Simulation summary

Task: estimate the r²SCAN result for AlMoB MAB phase (#63).
Answer: plasma energy 3.1 eV, root mean square Fermi speed 0.44 ×10⁶ m/s, coupling weighted logarithmic mean phonon energy 32 meV, coupling weighted root mean square phonon energy 42 meV, lambda times mean square phonon energy 380 meV² and phonon energy below which half of lambda lies 31 meV